Computed values

At the SevenNet-0 (machine-learned potential) level, Al at the Si position in beta-cristobalite O2Si (space group I-42d, No. 122) (+1% (001) epitaxial strain, dopant fraction 1/8) shows a substitutional energy of 1.9 eV. At the rVV10 level, a sheet of BiSbSeTe2 shows an ionization potential (IP) of 5.2 eV. According to rev-vdW-DF2, ordered In0.5Al0.25Ga0.25Te (space group P3m1, No. 156) has a bulk modulus of 23 GPa. At the DFT-PBE level, a neutral As-site vacancy (site 1 of 2) in As2Ga3P (space group P3m1, No. 156) (24-atom supercell) shows an average outward relaxation of the first-neighbor shell around the defect of -0.163 Å and a maximum change in position of a host atom of 0.575 Å. At the HSE06@PBE level, CaGeLi2O3S (space group Cm, No. 8) shows a calculated largest energy gap near the Fermi level of 5.016 eV and a calculated energy gap between occupied and unoccupied states of 5.016 eV. According to optB86b-vdW, a 2D sheet of ReS4Ta (space group Pm, No. 6) (1 monolayer) (remark: doubtful: it includes the strain energy of another functional's geometry) has a heat of formation of -1.0 eV atom⁻¹. According to DFT-PBEsol, the (111) Cl6Rb2Sb surface (space group Fm-3m, No. 225) (11.7 Å thick film) has a density of electronic states g(E) within roughly 0.2 eV on either side of the Fermi level of 0.360 states/eV per atom. According to DFT-PBE, the (010) surface of NaLaNi2O4 (space group Amm2) (7.3 Å film) (remark: doubtful) has a magnetic moment of 0.1 μ_B/atom. At the DFT (LDA) level, a 2D sheet of Ge2Sc2Se5 (space group P-3m1, No. 164) (1 monolayer) shows an electron affinity of 5.2 eV. According to DFT-PBE, the (11-20) surface of HgZnSe2 (space group P3m1) (6.2 Å film) (remark: doubtful: it includes the strain energy of another functional's geometry) has a surface energy γ of 0.1 J/m^2. At the PET-MAD-S 1.6 (machine-learned potential) level, Zr at the Ti position in C2SiTi (space group P6_3mc, No. 186) (sublattice concentration 1/8) shows a substitutional energy of 0.8 eV. At the PBE+D3(BJ) level, I4La3O4Y (space group I4mm, No. 107) shows a ρ of 5.913 g/cm^3, a mean NN distance of 2.675 Å, a unit cell dimension a of 5.776 Å, a c lattice constant of 18.13 Å, a mean La–neighbor distance (4 nearest neighbors) of 2.386 Å and a mean Y–neighbor distance (4 nearest neighbors) of 2.251 Å. According to WC, hexagonal AsRb3 (remark: doubtful: it includes the strain energy of another functional's geometry) has a heat of formation of -0.4 eV atom⁻¹. At the DFT (LDA) level, the (100) surface of Mn2FeSn (space group Ama2) (8.6 Å film) shows a magnetic moment of 2.3 μ_B/atom. At the DFT-PBEsol level, the (110) NbP surface (space group I4_1md, No. 109) (3.5 Å thick film) shows a work function φ of 4.3 eV. At the DFT-PBE level, a film, in (001) orientation, of GeSi5Ta3 (approximately 13 Å in thickness, {0001}-oriented with respect to the parent hexagonal axes) shows a unit cell dimension a of 4.837 Å, a cell length b of 8.392 Å, a mean NN distance of 2.576 Å and a thickness d from the bottommost to the topmost atom of 11.48 Å. According to DFT (LDA), a 2D sheet of BrFe2P (space group P4mm, No. 99) (2L) has a density of electronic states g(E) within roughly 0.2 eV on either side of the Fermi level of 0.615 states/eV per atom, a spin polarisation in the vicinity of the Fermi level of -3.15 % and a highest spin magnetic moment among all atomic sites of 2.488 μ_B. According to hybrid DFT (HSE06), a 2D sheet of Ge6PbS3Se5Sn (remark: doubtful) has an ionization potential (IP) of 5.0 eV. According to PW91, the (001) Ni3Sb2Sn2 surface (space group C2/m, No. 12) (10.2 Å thick film) has a surface energy γ of 0.8 J/m^2. At the DFT-PBEsol level, the (10-10) surface of wurtzite ZnSe (space group P63mc) (10.4 Å film) shows a surface energy γ of 0.4 J/m^2. Experiment gives ZnSe (F-43m) a surface energy of 0.6 J/m² ((110) face, fracture energy, fracture experiments). At the revPBE level, AsGaIn2P2 (space group Imm2, No. 44) (remark: doubtful: it includes the strain energy of another functional's geometry) shows a heat of formation of -0.3 eV atom⁻¹. At the PBE+rVV10L level, a film, in (001) orientation, of Mg2O3Zn (parent-cubic {110} orientation, thickness of about 9 Å, with replacement of the outermost magnesium by copper) shows a density of electronic states g(E) within roughly 0.2 eV on either side of the Fermi level of 0.752 states/eV per atom. At the DFT (LDA) level, ordered Sn0.5Ge0.5 (space group P3m1, No. 156) shows a density of electronic states g(E) within roughly 0.2 eV on either side of the Fermi level of 0.150 states/eV per atom. At the DFT-PBEsol level, Al2InSb3 (space group P3m1, No. 156) shows an atomic volume of 31 Å3/atom.